Calculated properties

r²SCAN+rVV10 run on La4Ag3Sb8 [I-42m, No. 121] finished: CIELAB lightness L* = 71, CIE 1976 a* coordinate = -2, b* = -5, C*ab = 5
DFT-r2SCAN run on Pd5Zn2Sb [Fmm2, No. 42] finished: density of states at the Fermi level with spin-orbit coupling = 0.35 per eV per atom